DFT results

1. clean Ru(0001) surface, surface Ru atom (bonded to 9 Ru, and to C of the adsorbate; level with the adsorbate-free surface's top heavy atom; one of 3 alike) beside the adsorbed product of the step NMe2* → NMe* + CH3* (earlier: NMe2 is adsorbed alone), coverage = 0.99/nm2: r²SCAN+rVV10 (remark: the product may have lower forms) min. Ru-Ru bond distance 2.58 Å, largest bond length d(Ru–Ru) 2.77 Å, Ru(surface)-C(adsorbate) bond distance 2.30 Å
2. tetragonal HfO₂ in P42/nmc with Y at 6.25% and Gd at 6.25% of the cation sites and O vacancies at 3.12% of the O sites for charge neutrality, zero external stress, random alloy modelled by one Hf₂₈Y₂Gd₂O₆₂ SQS: HSE06 (remark: not checked against measurements; the tetragonal cell is distorted, and is tetragonal only on average) shortest axis of the pseudocubic unit cell 5.123 Å, intermediate pseudocubic lattice parameter 5.124 Å, longest edge of the pseudocubic cell 5.138 Å
3. beta-gallium oxide (C2/m), vacancy-silicon pair (V_Ga–Si_Ga), charge -1, spin 1/2, on the Ga site with 4 O at a mean 1.84 Å and the Ga site with 4 O at a mean 1.84 Å, about Cs symmetry, nucleus: Ga with 4 O at 1.83 to 1.87 Å, 4.14 Å from the atom with the most spin, mean of 2 alike: PBEsol on HSE06 geometries (remark: this charge is never the stable one; the sign means little, as η is near 1) ⁶⁹Ga quadrupole coupling constant 15.5 MHz
4. tetragonal P42/nmc phase of Hf₀.₅Zr₀.₅O₂ with Ge on 3.12% of the cation sublattice and charge-uncompensated vacancies on 1.56% of the O sublattice, zero external stress, random alloy modelled by one Zr₁₆Hf₁₅GeO₆₃ SQS: r²SCAN+rVV10 (remark: the tetragonal cell is distorted, and is tetragonal only on average; the atoms moved further after the cell was relaxed, which leaves some stress) effective coordination number around Ge 3.0, mean bond distance of Ge to its bonded neighbours 1.926 Å, effective coordination number around Hf 6.5, mean bond distance of Hf to its bonded neighbours 2.124 Å, effective coordination number around Zr 6.6, mean bond distance of Zr to its bonded neighbours 2.147 Å
5. amorphous mixed oxide of indium, gallium and zinc in the atomic proportions 5:1:6, O atom (bonded to 1 In and 3 Zn; 3.33 Å from the defect) at an O vacancy holding one H (charge -1; as H on metal; the missing O was bonded to 1 In, 1 Ga and 1 Zn; nearest metals Ga at 1.6 Å, In at 2.2 Å, Zn at 2.9 Å, In at 3.3 Å and In at 3.5 Å): HSE06 on r²SCAN geometries (remark: such values missed their lab check; a learned potential made the glass; it may ionize in a larger cell; metals trap two of the electrons, and in HSE06 such forms are almost never as stable as charge +1) ¹⁷O quadrupole coupling constant (C_Q) -1.59 MHz
6. the gas-phase dissociation POF3⁺ → PF3⁺ + O: ωB97M-V//ωB97X-D3(BJ) (remark: not checked against measurements) energy of dissociation at 0 K 4.44 eV
7. gaseous CHFI⁻, singlet, anion of: fluoroiodomethyl radical: ωB97X-D3(BJ) ω_harm (mode 1 of 6, numbered by increasing wavenumber) 168 cm-1, ω_harm (mode 2 of 6, numbered by increasing wavenumber) 383 cm-1, ω_harm (mode 3 of 6, numbered by increasing wavenumber) 896 cm-1, ω_harm (mode 4 of 6, numbered by increasing wavenumber) 958 cm-1, ω_harm (mode 5 of 6, numbered by increasing wavenumber) 1344 cm-1, ω_harm (mode 6 of 6, numbered by increasing wavenumber) 2872 cm-1
8. single Ni_Si defect 1.9 Å beneath the Si-terminated TaSi₂(101̄2) surface: BEEF-vdW on rescaled rev-vdW-DF2 geometries (remark: the same calculation in rev-vdW-DF2 missed its lab check on pure metals) substitution energy relative to bulk Si and ferromagnetic bulk Ni 0.87 eV, segregation energy E_seg with respect to the same type of site at a depth of 4.2 Å (negative if this site is favoured) -0.15 eV